Simulation summary

KRbS [P6₃/mmc, no. 194] by r2SCAN meta-GGA → formation energy -1.14 eV atom⁻¹